Computed values

Ti2CoRhBi2 in Pm / DFT (r2SCAN) / electron effective mass: 2.60 electron masses
LiCrO3F in C2/m / DFT (r2SCAN) / electron effective mass: 3.80 electron masses
CsCaBi in P4/nmm, tetragonal / r2SCAN+rVV10 / electron effective mass: 0.20 electron masses
Sr3Ga2(SeO3)6 in R-3c, rhombohedral / DFT (r2SCAN) / electron effective mass: 1.80 electron masses
BaNiO2 in Cmcm, orthorhombic / r2SCAN+U / electron effective mass: 1.70 electron masses
NaAcSe2 in I41/amd, tetragonal / r2SCAN+rVV10 / electron effective mass: 0.66 electron masses
RbNa3Pa4S12 in Im-3, cubic / r2SCAN+rVV10 / electron effective mass: 6.40 electron masses
RbNpNbO6 in Imma, orthorhombic / DFT (r2SCAN) / electron effective mass: 2.10 electron masses
orthorhombic-I HfO2 in Pbca / DFT (r2SCAN) / electron effective mass: 1.30 electron masses
CaYCuS3 in Pnma, orthorhombic / DFT (r2SCAN) / electron effective mass: 0.72 electron masses
RhSbO4 in I41md, tetragonal / DFT (r2SCAN) / electron effective mass: 0.48 electron masses
SrEuCu2S2F2 in P4mm, tetragonal / DFT (r2SCAN) / electron effective mass: 0.35 electron masses
MgGe2O5 in P-1, triclinic / DFT (r2SCAN) / electron effective mass: 0.35 electron masses
Na2CdGeF8 in Cmmm / DFT (r2SCAN) / electron effective mass: 0.62 electron masses
C4H8N2O2 in Pbca / r2SCAN+rVV10 / electron effective mass: 14.00 electron masses
Fr3(HSeO4)(SeO4) in Cm, monoclinic / DFT (r2SCAN) / electron effective mass: 0.49 electron masses